DFT-PBEsol gives CrPt2Cd in P4/mmm a volume of 15.1 Å³/atom.
DFT-PBEsol predicts that CaPdO<sub>3</sub> in P6<sub>3</sub>mc, No. 186 has a formation energy of -1.43 eV/atom.